With transition-state theory on r2SCAN-D4//PBE0-D3(BJ), we obtain for the gas-phase reaction SeH(tBu) → SeH2 + Me2C=CH2 (remark: not checked against measurements; the program warned about an electronic state) a log10 of the HPL rate constant k∞ in s⁻¹ at 200 °C of -6.7, a log10 of the HPL rate constant k∞ in s⁻¹ at 300 °C of -3.1 and a log10 of the HPL rate constant k∞ in s⁻¹ at 400 °C of -0.5.